Simulation summary

At the hybrid DFT (HSE06) level, Cd5HgSe4Te2 in Cm shows a cell parameter a of 16.45 Å, a b lattice parameter of 4.451 Å and a c lattice constant of 10.59 Å.

At the HISS level, an Y₅RhAu₄(110) slab in P4/mmm (7.5 Å film) (remark: doubtful: it includes the strain energy of another functional's geometry) shows a γ_surf of 1.10 J m-2.

According to optB88-vdW, an As substitutional on Si in Ta₄SiSe₈ in F4̄3m (1 in 4) has a DOS within ~0.4 eV of EF of 0.545 states/eV per atom.

At the DFT (r2SCAN) level, Pd7Ag5 in Pmm2 shows a DOS within ~0.4 eV of EF of 0.757 states/eV per atom.

According to DFT (PBEsol), Al substituting for Pd in PdSe2 in Pa-3 (1 in 8) has a DOS within ~0.4 eV of EF of 0.583 states/eV per atom.

According to MACE-MPA-0 (machine-learned potential), the (010) surface of ScPb2BiO6 in P21/c (11.7 Å film) has a γ_surf of 0.67 J m-2.

According to DFT (LDA), TlFeBr₄ in Pnna (remark: not the ground state) has a magnetization M of 0.83 μ_B/atom.

According to r²SCAN+rVV10, a Ba substitutional on Cs in Cs₂NiP₂S₆ in P2₁/c (1 in 8) has a total spin magnetic moment of the cell of 7 μ_B and a largest atomic spin magnetic moment of 1.415 μ_B.

According to hybrid DFT (HSE06), Zr₄NiCu in I422 (remark: doubtful: the cell's symmetry or starting geometry may have kept it from a lower structure) has a DOS within ~0.4 eV of EF of 0.827 states/eV per atom.

According to DFT (LDA), a Zr₂Ti₂C₃N(112̄0) slab in R3̄m (4.7 Å film) has a vacuum work function of 3.60 eV.

At the hybrid DFT (HSE06) level, a (010) film of CoPt3Ni3 (about 7 Å thick (on the ordered crystal's own axes), with Pd for the outermost Pt) shows a vacuum work function of 4.76 eV.

At the DFT (LDA) level, a RuPtNi₂Al₂(110) slab in P4mm (3.9 Å film) (remark: doubtful: it includes the strain energy of another functional's geometry) shows a γ_surf of 2.39 J m-2.

At the SevenNet-l3i5 (machine-learned potential) level, Mg2Zn3Al2 in C2/m (remark: doubtful: it relaxed to a cell whose proportions differ from the given one's by over 8%) shows a cell volume per atom of 17.4 A^3/atom.

At the PBE0 level, a Ta substitutional on Nb in Nb₂Co₂GaSb in I4̄2d (1 in 8) shows a theoretical width of the largest electronic gap close to EF of 1.936 eV and a theoretical HOMO-LUMO energy gap ΔEHL of 1.936 eV.

According to DFT (PBEsol), a neutral Ni monovacancy (site 1 of 3) in CoNi₂Al₃ in P4/mmm (48-atom cell) has a DOS within ~0.4 eV of EF of 0.498 states/eV per atom, a near-EF spin polarization of 3.59 % and a largest atomic spin magnetic moment of 0.267 μ_B.

According to AM05, chalcopyrite CuGaTe₂ has a theoretical Eg of 0.32 eV. Measurements on it find a band gap of 1.23 eV (chalcopyrite).